According to r2SCAN, CaO$_7$Rb$_2$V$_2$ [P2$_1$/c] has an occupation n_4p per Rb atom of 6.0, an occupied Rb 4p band center relative to the valence band maximum of -8.63 eV, an occupation n_3d per V atom of 3.0, an occupied V 3d band center relative to the valence band maximum of -2.73 eV, an occupation n_2p per O atom of 4.9 and an occupied O 2p band center relative to the valence band maximum of -1.65 eV.

At the r2SCAN level, Nb6Mo5Zn [Immm] shows a Nb 4d partial density of states at the Fermi level per eV per Nb atom of 0.54, a Mo 4d partial density of states at the Fermi level per eV per Mo atom of 0.52 and a Zn 3d partial density of states at the Fermi level per eV per Zn atom of 0.028.

At the r2SCAN+rVV10 level, AgCsCu$_2$S$_2$ [C2/m] shows an occupation n_5p per Cs atom of 6.0, an occupied Cs 5p band center relative to the valence band maximum of -8.34 eV, an occupation n_4d per Ag atom of 9.8, an occupied Ag 4d band center relative to the valence band maximum of -4.19 eV, an occupation n_3d per Cu atom of 9.7 and an occupied Cu 3d band center relative to the valence band maximum of -2.13 eV.

According to r2SCAN, Co$_4$Mn$_3$Sb [I4/mmm] has a ratio of absorption cross-section to particle volume for a small sphere suspended in water at wavelengths of 400 to 700 nm of 7.8 μm²/μm³ and a ratio of absorption cross-section to particle volume for a small sphere suspended in water at wavelengths of 700 to 1350 nm of 7.4 μm²/μm³.

At the r2SCAN+U+rVV10 level, BrITi [Pmn2$_1$] shows an occupation n_3d per Ti atom of 2.7, an occupied Ti 3d band center relative to the valence band maximum of -1.10 eV, an occupation n_5p per I atom of 5.4, an occupied I 5p band center relative to the valence band maximum of -2.93 eV, an occupation n_4p per Br atom of 5.5 and an occupied Br 4p band center relative to the valence band maximum of -3.81 eV.

At the r2SCAN+rVV10 level, As$_{16}$Te$_3$ [R$\bar{3}$m] shows a L* (CIELAB colour) of 82, an a* of 1, a yellowness (b*) of -4 and a chroma C* of 4.

At the r2SCAN level, Sc$_2$Y$_6$Zn [P4$_2$/mnm] shows a volume of 29 Å^3/atom.

According to HSE06, GeSeTe$_3$Zr [Cmc2$_1$] has a theoretical minimum direct band gap of 0.71 eV, a theoretical E$_g$^SOC of 0.52 eV and a theoretical E$_g$^dir (with SOC) of 0.62 eV.

At the r2SCAN level, La$_4$Mg$_3$Sn [R$\bar{3}$m] shows a real permittivity ε′ at 633 nm of -3.0 and an imaginary part of the dielectric constant at a wavelength of 633 nm of 19.

According to r2SCAN, FrLa$_2$LiO$_4$ [Cmcm] has a NN Li–O separation of 1.99 Å, a NN La–O separation of 2.36 Å and a NN Fr–O separation of 3.28 Å.

At the r2SCAN+rVV10 level, Ca$_3$S$_8$Sr$_3$Ti [R$\bar{3}$m] shows a NN Ti–S separation of 2.51 Å, a NN Ca–S separation of 2.82 Å and a NN Sr–S separation of 2.93 Å.

At the r2SCAN+rVV10 level, C$_{13}$H$_{11}$Br$_2$NO$_3$S$_2$ [P$\bar{1}$] shows a volume of 12 Å^3/atom.

At the r2SCAN+U level, AsCrO$_6$Sn [P4$_2$nm] shows an electron effective mass m* of 0.38 mₑ.

According to r2SCAN, Fe$_3$Pt$_3$Rh$_2$ [Immm] has a volume scaling exponent of the magnetic moment of 0.77 and a bulk modulus −V(∂P/∂V) of 208 GPa.

According to r2SCAN, CrMo$_4$W$_5$ [P4/mmm] has a DOS at E$_F$ of 0.52 per eV per atom.

According to r2SCAN, CMnSc$_2$Zn [P4/mmm] has an intensity reflection coefficient at 450 nm of 46 %, an intensity reflection coefficient at 550 nm of 46 %, an intensity reflection coefficient at 633 nm of 42 % and an intensity reflection coefficient at 650 nm of 45 %.